Computed values

DFT-HSE06 run on monoclinic BaThP2O8 in #15 finished: lattice constant a = 12.75 Å, lattice constant b = 5.448 Å, lattice constant c = 9.628 Å
r2SCAN+rVV10 run on tetragonal HfNi4P2 in #136, (001) facet, film thickness 3.5 Å finished: density of states within about 0.2 eV of the Fermi level = 0.862 states/eV per atom